We ran PBEsol+DMFT on NbSe$_2$ (P6$_3$mc) and found that its largest lasting moment of a d shell in the paramagnet is 0.272 μB, its largest instantaneous moment of a d shell is 1.715 μB and its mass enhancement of the quasiparticles is 1.185.